Hf2CSn MAX phase (P63/mmc, hexagonal), In-for-Sn substitution, substitution level 1/8 / r²SCAN / substitution energy -0.06 eV
Cd2Hg2ZnS5 (Imm2), (100) surface, 4.1 Å film / rSCAN (remark: doubtful: it includes the strain energy of another functional's geometry) / E_surf 0.31 J/m2
VNiSi (F-43m, cubic) / GGA-PBE / near-Fermi-level density of states (DOS, window half-width ≈ 0.2 eV) 1.333 states/eV per atom / average electron speed at the Fermi level 1.338 10⁵ m/s / spin polarization near the Fermi level 83.88 % / Voigt–Reuss–Hill shear modulus 72.66 GPa / E_Hill 190.8 GPa / elastic constant C11 245.4 GPa
Nb6PtAu (Pm-3) / GGA-PBE / atomic volume 17.6 A^3/atom